According to r²SCAN, interstitial He in RhPSe (P213) (remark: in a cell of 12 atoms) has an E_bind (single He interstitial) of -2.31 eV and a volume occupied by a single inserted He atom of 5.8 Å³.
At the r²SCAN level, helium at an interstitial site (He_{i}) in Pd6Ag3Te (No. 11) shows an E_bind (single He interstitial) of -2.56 eV, a volume occupied by a single inserted He atom of 14.9 Å³ and a difference in total cell magnetic moment (with minus without one interstitial He atom) of 0.00 μ_B.
At the r²SCAN level, helium at an interstitial site (He_{i}) in Ti6N (No. 162) shows an E_bind (single He interstitial) of -2.78 eV, a volume occupied by a single inserted He atom of 5.0 Å³ and a difference in total cell magnetic moment (with minus without one interstitial He atom) of 0.00 μ_B.
According to r²SCAN, helium at an interstitial site (He_{i}) in low tridymite (silicon(IV) oxide) (No. 9) has an E_bind (single He interstitial) of -0.04 eV, a volume occupied by a single inserted He atom of 3.7 Å³ and a difference in total cell magnetic moment (with minus without one interstitial He atom) of 0.00 μ_B.
At the r²SCAN level, interstitial He in MgRuO4 (P2/c) (remark: in a cell of 48 atoms) shows an E_bind (single He interstitial) of -1.35 eV and a volume occupied by a single inserted He atom of 5.1 Å³.
According to r²SCAN, helium at an interstitial site (He_{i}) in Cu7Ag (No. 225) has an E_bind (single He interstitial) of -3.39 eV, a volume occupied by a single inserted He atom of 11.5 Å³ and a difference in total cell magnetic moment (with minus without one interstitial He atom) of 0.00 μ_B.
At the r²SCAN level, helium at an interstitial site (He_{i}) in Al5Ge (No. 65) (remark: with the framework broken) shows an E_bind (single He interstitial) of -2.89 eV.
At the r²SCAN level, interstitial He in LaFeAsO (P4/nmm) shows an E_bind (single He interstitial) of -1.50 eV, a volume occupied by a single inserted He atom of 7.4 Å³ and a difference in total cell magnetic moment (with minus without one interstitial He atom) of 0.00 μ_B.